When thortveitite-type Ca₂As₂O₇ is calculated with HISS, the computed HISS band gap is 6.79 eV and the computed E_g^dir − E_g (HISS) is 0.00 eV.